Calculated properties

[HSE06 on r²SCAN geometries] a-Ga-Zn-O (cation ratio Ga:Zn = 5:1), Ga atom (neighbours O at 1.85, 1.86 and 1.89 Å; H at 2.10 Å; nearest metal Ga at 2.70 Å; 1.72 Å from the defect) with the most spin in its sphere at an O vacancy holding one H (charge 0; as H on metal; the missing O was bonded to 3 Ga; nearest metals Ga at 1.6 Å, Ga at 1.7 Å, Ga at 2.3 Å, Ga at 3.3 Å and Ga at 3.4 Å) (remark: a learned potential made the glass; this form is never the stable one in HSE06): s-projected atomic spin population (PAW sphere) = 0.132 electrons, p-orbital spin population in the atom's PAW sphere = 0.103 electrons, on-site d spin population (PAW sphere) = 0.006 electrons
[HSE06 on r²SCAN geometries] amorphous InGaZnO_x (In/Ga/Zn molar ratio 2/3/1), In atom (neighbours O at 2.09, 2.14, 2.15, 2.18, 2.41 and 2.48 Å; nearest metal Ga at 3.06 Å; 5.03 Å from the defect) at an O vacancy holding one H (charge 0; as H on metal; the missing O was bonded to 1 In, 1 Ga and 1 Zn; nearest metals Ga at 1.9 Å, Zn at 2.0 Å, In at 2.1 Å, In at 3.2 Å and In at 3.2 Å) (remark: a learned potential made the glass; it may ionize in a larger cell; this form is never the stable one in HSE06): s-projected atomic spin population (PAW sphere) = 0.002 electrons, p-orbital spin population in the atom's PAW sphere = 0.000 electrons, on-site d spin population (PAW sphere) = 0.000 electrons
[LAK on r²SCAN geometries] amorphous InGaZnO_x (In/Ga/Zn molar ratio 10/1/1), H atom (neighbours Ga at 1.64 Å (which has 4 O), In at 2.16 Å (5 O); nearest O at 2.61 and 2.66 Å) at an O vacancy holding one H (charge 0; as H on metal; the missing O was bonded to 3 In and 1 Ga; nearest metals Ga at 1.8 Å, In at 2.3 Å, In at 2.5 Å, In at 2.8 Å and In at 3.5 Å) (remark: a learned potential made the glass; it may ionize in a larger cell; this form is never the stable one in HSE06): s-projected atomic spin population (PAW sphere) = 0.006 electrons
[LAK on r²SCAN geometries] amorphous InGaZnO_x (In/Ga/Zn molar ratio 5/1/6), O atom (neighbours Zn at 1.91 Å (which has 4 O), Zn at 2.06 Å (4 O), Zn at 2.07 Å (4 O), In at 2.14 Å (2 O); 3.1 Å from the defect) at an O vacancy holding one H (charge 0; as H on metal; the missing O was bonded to 2 In and 2 Zn; nearest metals In at 1.6 Å, In at 2.1 Å, Zn at 2.3 Å, Zn at 3.1 Å and Zn at 3.5 Å) (remark: a learned potential made the glass; it may ionize in a larger cell; this form is never the stable one in HSE06): s-projected atomic spin population (PAW sphere) = 0.005 electrons, p-orbital spin population in the atom's PAW sphere = 0.056 electrons
[r2SCAN meta-GGA] a-Ga-Zn-O (cation ratio Ga:Zn = 1:2), Zn atom (neighbours O at 1.97 and 1.97 Å; H at 1.62 Å; nearest metal Ga at 2.74 Å; 1.22 Å from the defect) at an O vacancy holding one H (charge 0; as H on metal; the missing O was bonded to 1 Ga and 2 Zn; nearest metals Zn at 1.2 Å, Ga at 1.7 Å, Zn at 2.5 Å, Zn at 3.3 Å and Ga at 3.4 Å) (remark: a learned potential made the glass; it may ionize in a larger cell; this form is never the stable one in HSE06): s-projected atomic spin population (PAW sphere) = 0.011 electrons, p-orbital spin population in the atom's PAW sphere = 0.049 electrons, on-site d spin population (PAW sphere) = 0.018 electrons
[LAK on r²SCAN geometries] amorphous InGaZnO_x (In/Ga/Zn molar ratio 1/4/1), H atom (neighbours Ga at 1.57 Å (which has 4 O); nearest O at 2.48 and 2.48 Å) at an O vacancy with one H 2.3 Å away (charge 0; as H on metal; the missing O was bonded to 1 In and 2 Ga; the metals nearest to the vacant site are Ga at 1.7 Å, Ga at 2.0 Å, In at 2.2 Å, Zn at 3.1 Å and Ga at 3.2 Å) (remark: a learned potential made the glass; this form is never the stable one in HSE06): s-projected atomic spin population (PAW sphere) = 0.032 electrons
[LAK on r²SCAN geometries] reduced-density amorphous InGaZnO4 (ρ = 4.75 g cm⁻³), H atom (neighbours Ga at 1.60 Å (which has 3 O), In at 2.33 Å (4 O); nearest O at 2.74 and 2.78 Å) at an O vacancy holding one H (charge 0; as H on metal; the missing O was bonded to 2 In and 1 Ga; nearest metals Ga at 1.8 Å, In at 2.3 Å, Zn at 2.9 Å, In at 3.0 Å and Ga at 3.1 Å) (remark: a learned potential made the glass; this form is never the stable one in HSE06): s-projected atomic spin population (PAW sphere) = 0.002 electrons
[HSE06 on r²SCAN geometries] amorphous InGaZnO_x (In/Ga/Zn molar ratio 2/1/2), In atom (neighbours O at 2.16, 2.22, 2.27 and 2.30 Å; nearest metal In at 3.10 Å; 3.08 Å from the defect) with the most spin in its sphere at an O vacancy holding one H (charge 0; as H on metal; the missing O was bonded to 1 In and 3 Zn; nearest metals Zn at 1.8 Å, Zn at 2.3 Å, Zn at 2.3 Å, In at 3.1 Å and Zn at 3.6 Å) (remark: a learned potential made the glass; this form is never the stable one in HSE06): s-projected atomic spin population (PAW sphere) = 0.205 electrons, p-orbital spin population in the atom's PAW sphere = 0.086 electrons, on-site d spin population (PAW sphere) = 0.002 electrons
[r2SCAN meta-GGA] amorphous InGaZnO_x (In/Ga/Zn molar ratio 3/2/1), Zn atom (neighbours O at 1.87, 1.94, 2.05 and 2.14 Å; nearest metal Ga at 2.91 Å; 2.15 Å from the defect) at an O vacancy with one H 3.1 Å away (charge 0; as H on metal; the missing O was bonded to 2 In and 2 Ga; the metals nearest to the vacant site are Zn at 2.2 Å, In at 2.2 Å, In at 2.3 Å, In at 2.5 Å and Ga at 3.6 Å) (remark: a learned potential made the glass; it may ionize in a larger cell; this form is never the stable one in HSE06): s-projected atomic spin population (PAW sphere) = 0.004 electrons, p-orbital spin population in the atom's PAW sphere = 0.006 electrons, on-site d spin population (PAW sphere) = 0.011 electrons
[HSE06 on r²SCAN geometries] amorphous In-Ga oxide (In:Ga = 3:1), In atom (neighbours O at 2.09, 2.16, 2.20, 2.27, 2.27 and 2.27 Å; nearest metal Ga at 3.25 Å; 5.6 Å from the defect) at an O vacancy holding one H (charge 0; as H on metal; the missing O was bonded to 2 In and 1 Ga; nearest metals In at 2.0 Å, Ga at 2.2 Å, Ga at 2.9 Å, In at 3.3 Å and In at 3.6 Å) (remark: a learned potential made the glass; it may ionize in a larger cell; this form is never the stable one in HSE06): s-projected atomic spin population (PAW sphere) = 0.005 electrons, p-orbital spin population in the atom's PAW sphere = 0.001 electrons, on-site d spin population (PAW sphere) = 0.001 electrons
[r2SCAN meta-GGA] amorphous InGaZnO_x (In/Ga/Zn molar ratio 4/2/3), In atom (neighbours O at 2.11, 2.11, 2.19 and 2.29 Å; nearest metal Zn at 3.28 Å; 2.32 Å from the defect) with the most spin in its sphere at an O vacancy holding one H (charge 0; as H on metal; the missing O was bonded to 3 In; nearest metals In at 2.1 Å, In at 2.2 Å, In at 2.3 Å, Ga at 3.0 Å and Zn at 3.4 Å) (remark: a learned potential made the glass; it may ionize in a larger cell; this form is never the stable one in HSE06): s-projected atomic spin population (PAW sphere) = 0.174 electrons, p-orbital spin population in the atom's PAW sphere = 0.046 electrons, on-site d spin population (PAW sphere) = 0.000 electrons
[HSE06 on r²SCAN geometries] a-In-Ga-O (cation ratio In:Ga = 1:5), H atom (neighbours Ga at 1.61 Å (which has 4 O); nearest O at 2.71 and 2.81 Å) at an O vacancy holding one H (charge 0; as H on metal; the missing O was bonded to 1 In and 2 Ga; nearest metals Ga at 1.9 Å, In at 2.2 Å, Ga at 2.3 Å, Ga at 3.1 Å and Ga at 3.5 Å) (remark: a learned potential made the glass; this form is never the stable one in HSE06): s-projected atomic spin population (PAW sphere) = 0.001 electrons
[r2SCAN meta-GGA] a-Ga-Zn-O (cation ratio Ga:Zn = 1:1), O atom (neighbours Ga at 1.90 Å (which has 4 O), Zn at 1.99 Å (3 O), Zn at 2.02 Å (4 O), Zn at 2.12 Å (4 O); 3.71 Å from the defect) at an O vacancy holding one H (charge 0; as H on metal; the missing O was bonded to 2 Ga and 1 Zn; nearest metals Ga at 1.7 Å, Ga at 1.9 Å, Zn at 2.3 Å, Zn at 3.0 Å and Zn at 3.3 Å) (remark: a learned potential made the glass; it may ionize in a larger cell; this form is never the stable one in HSE06): s-projected atomic spin population (PAW sphere) = 0.004 electrons, p-orbital spin population in the atom's PAW sphere = 0.019 electrons
[r2SCAN meta-GGA] amorphous InGaZnO_x (In/Ga/Zn molar ratio 4/1/1), O atom (neighbours Ga at 1.85 Å (which has 4 O), Zn at 2.00 Å (5 O), In at 2.24 Å (5 O); 2.35 Å from the defect) at an O vacancy with one H 4.0 Å away (charge 0; as H on metal; the missing O was bonded to 3 In and 1 Ga; the metals nearest to the vacant site are In at 1.8 Å, In at 1.9 Å, In at 2.5 Å, In at 3.3 Å and In at 3.4 Å) (remark: a learned potential made the glass; it may ionize in a larger cell; this form is never the stable one in HSE06): s-projected atomic spin population (PAW sphere) = 0.007 electrons, p-orbital spin population in the atom's PAW sphere = 0.060 electrons
[r2SCAN meta-GGA] a-Ga-Zn-O (cation ratio Ga:Zn = 2:1), Zn atom (neighbours O at 1.94, 1.97, 1.97 and 2.34 Å; nearest metal Ga at 2.98 Å; 3.84 Å from the defect) at an O vacancy (charge +1; the missing O was bonded to 2 Ga and 1 Zn; nearest metals Ga at 1.7 Å, Zn at 2.3 Å, Ga at 3.1 Å, Ga at 3.3 Å and Ga at 3.4 Å) (remark: a learned potential made the glass; it may ionize in a larger cell; this form is never the stable one in HSE06): s-projected atomic spin population (PAW sphere) = 0.005 electrons, p-orbital spin population in the atom's PAW sphere = 0.002 electrons, on-site d spin population (PAW sphere) = 0.002 electrons
[HSE06 on r²SCAN geometries] a-In-Ga-O (cation ratio In:Ga = 1:2), O atom (neighbours Ga at 1.85 Å (which has 4 O), Ga at 1.87 Å (4 O), In at 2.37 Å (5 O); 2.79 Å from the defect) at an O vacancy (charge +1; the missing O was bonded to 1 In and 2 Ga; nearest metals Ga at 1.6 Å, In at 1.8 Å, Ga at 2.6 Å, Ga at 3.3 Å and In at 3.4 Å) (remark: a learned potential made the glass; this form is never the stable one in HSE06): s-projected atomic spin population (PAW sphere) = 0.008 electrons, p-orbital spin population in the atom's PAW sphere = 0.046 electrons
[LAK on r²SCAN geometries] amorphous InGaZnO_x (In/Ga/Zn molar ratio 1/3/6), Zn atom (neighbours O at 1.95, 1.97, 2.08 and 2.11 Å; nearest metal Zn at 2.77 Å; 2.52 Å from the defect) at an O vacancy holding one H (charge 0; as H on metal; the missing O was bonded to 1 Ga and 3 Zn; nearest metals Zn at 1.5 Å, Ga at 2.0 Å, Zn at 2.5 Å, Ga at 3.1 Å and Zn at 3.1 Å) (remark: a learned potential made the glass; this form is never the stable one in HSE06): s-projected atomic spin population (PAW sphere) = 0.002 electrons, p-orbital spin population in the atom's PAW sphere = 0.004 electrons, on-site d spin population (PAW sphere) = 0.004 electrons
[HSE06 on r²SCAN geometries] amorphous In-Ga-Zn oxide (In:Ga:Zn = 1:1:4), Zn atom (neighbours O at 1.93, 1.95, 1.96 and 2.04 Å; nearest metal Zn at 2.82 Å; 4.26 Å from the defect) at an O vacancy (charge +1; the missing O was bonded to 4 Zn; nearest metals Zn at 1.8 Å, Zn at 2.1 Å, Zn at 3.1 Å, Zn at 3.2 Å and In at 3.4 Å) (remark: a learned potential made the glass; it may ionize in a larger cell; this form is never the stable one in HSE06): s-projected atomic spin population (PAW sphere) = 0.002 electrons, p-orbital spin population in the atom's PAW sphere = 0.001 electrons, on-site d spin population (PAW sphere) = 0.001 electrons
[r2SCAN meta-GGA] a-In-Zn-O (cation ratio In:Zn = 2:1), H atom (neighbours Zn at 1.72 Å (which has 3 O), In at 1.87 Å (3 O); nearest O at 2.65 and 2.77 Å) at an O vacancy with one H 3.3 Å away (charge 0; as H on metal; the missing O was bonded to 1 In and 2 Zn; the metals nearest to the vacant site are In at 2.0 Å, In at 2.0 Å, In at 2.6 Å, In at 2.7 Å and In at 3.8 Å) (remark: a learned potential made the glass; it may ionize in a larger cell; this form is never the stable one in HSE06): s-projected atomic spin population (PAW sphere) = 0.031 electrons
[HSE06 on r²SCAN geometries] a-In-Ga-O (cation ratio In:Ga = 2:1), O atom (neighbours Ga at 1.87 Å (which has 3 O), In at 2.14 Å (5 O), In at 2.25 Å (5 O), In at 2.33 Å (6 O); 2.59 Å from the defect) at an O vacancy (charge +1; the missing O was bonded to 2 In and 1 Ga; nearest metals Ga at 1.8 Å, In at 2.1 Å, In at 2.3 Å, In at 3.2 Å and Ga at 3.3 Å) (remark: a learned potential made the glass; the structure isn't a minimum in HSE06; it may ionize in a larger cell; this form is never the stable one in HSE06): s-projected atomic spin population (PAW sphere) = 0.008 electrons, p-orbital spin population in the atom's PAW sphere = 0.047 electrons
[LAK on r²SCAN geometries] amorphous In-Ga-Zn oxide (In:Ga:Zn = 1:2:1), O atom (neighbours Ga at 1.85 Å (which has 3 O), Zn at 1.90 Å (4 O), In at 2.05 Å (5 O); 3.2 Å from the defect) at an O vacancy holding one H (charge 0; as H on metal; the missing O was bonded to 2 Ga and 1 Zn; nearest metals Zn at 1.7 Å, Ga at 1.9 Å, Ga at 1.9 Å, Ga at 3.1 Å and Zn at 3.3 Å) (remark: a learned potential made the glass; it may ionize in a larger cell; this form is never the stable one in HSE06): s-projected atomic spin population (PAW sphere) = 0.010 electrons, p-orbital spin population in the atom's PAW sphere = 0.056 electrons
[r2SCAN meta-GGA] a-Ga-Zn-O (cation ratio Ga:Zn = 1:5), Zn atom (neighbours O at 1.96, 2.00 and 2.09 Å; nearest metal Zn at 2.75 Å; 2.11 Å from the defect) with the most spin in its sphere at an O vacancy holding one H (charge 0; as H on metal; the missing O was bonded to 4 Zn; nearest metals Zn at 2.0 Å, Zn at 2.0 Å, Zn at 2.1 Å, Zn at 2.3 Å and Zn at 3.5 Å) (remark: a learned potential made the glass; it may ionize in a larger cell; this form is never the stable one in HSE06): s-projected atomic spin population (PAW sphere) = 0.075 electrons, p-orbital spin population in the atom's PAW sphere = 0.054 electrons, on-site d spin population (PAW sphere) = 0.008 electrons
[LAK on r²SCAN geometries] a-In-Zn-O (cation ratio In:Zn = 1:1), H atom (neighbours Zn at 1.64 Å (which has 3 O), In at 1.91 Å (4 O); nearest O at 2.90 and 2.96 Å) at an O vacancy holding one H (charge 0; as H on metal; the missing O was bonded to 1 In and 2 Zn; nearest metals Zn at 1.6 Å, In at 2.1 Å, Zn at 2.3 Å, In at 2.9 Å and Zn at 3.4 Å) (remark: a learned potential made the glass; this form is never the stable one in HSE06): s-projected atomic spin population (PAW sphere) = 0.011 electrons
[HSE06 on r²SCAN geometries] amorphous InGaZnO_x (In/Ga/Zn molar ratio 3/1/1), O atom (neighbours In at 2.14 Å (which has 4 O), In at 2.21 Å (3 O), In at 2.23 Å (5 O), In at 2.28 Å (6 O); 3.11 Å from the defect) at an O vacancy with one H 2.2 Å away (charge 0; as H on metal; the missing O was bonded to 2 In and 1 Ga; the metals nearest to the vacant site are In at 1.7 Å, Ga at 1.9 Å, In at 2.9 Å, Zn at 3.2 Å and In at 3.4 Å) (remark: a learned potential made the glass; it may ionize in a larger cell; this form is never the stable one in HSE06): s-projected atomic spin population (PAW sphere) = 0.005 electrons, p-orbital spin population in the atom's PAW sphere = 0.022 electrons